Simulation summary

At the r²SCAN+U level, copper nickel fluoride (CuNiF₄) (Cmmm) shows a density of 4.94 g/cm³.